Calculated properties

Formula, Method, Remark, Index of refraction (n) for 633 nm light
amorphous Mg₀.₃Zn₀.₃Sn₀.₂₃In₀.₁₇O₁.₃₁₅, r2SCAN with HSE06's shift, a learned potential made the glass, 1.989
amorphous Sn₀.₄₈In₀.₂₆Ga₀.₁₅Zn₀.₁₁O₁.₆₈₅, r2SCAN with HSE06's shift, a learned potential made the glass, 2.050
"amorphous Si–N–H (40 at.% Si, 11 at.% N and 49 at.% H, mass density 1.801 g cm⁻³)", r2SCAN with HSE06's shift, a learned potential made the glass; this method failed a lab check: refractive index, 2.507
amorphous Zn₀.₄₂In₀.₃₈Si₀.₂O₁.₃₉, r2SCAN with HSE06's shift, a learned potential made the glass, 1.937
amorphous In₀.₆₅Ge₀.₂₂Zn₀.₁₃O₁.₅₄₅, r2SCAN with HSE06's shift, a learned potential made the glass, 2.040
amorphous In₀.₅₄Ga₀.₃Al₀.₁₆O₁.₅, r2SCAN with HSE06's shift, a learned potential made the glass, 2.004
amorphous Zn55In45 oxide, r2SCAN with HSE06's shift, a learned potential made the glass, 2.150
amorphous In₀.₄₈Sn₀.₂₆Zn₀.₂₆O₁.₅, r2SCAN with HSE06's shift, a learned potential made the glass, 2.115